crystal	symmetry	functional	R at λ = 450 nm [%]	R at λ = 550 nm [%]	R at λ = 633 nm [%]	R at λ = 650 nm [%]
WCo2Pt	I-4m2	DFT (r2SCAN)	62	56	55	56
VW2Si6	C222	DFT (r2SCAN)	47	52	54	54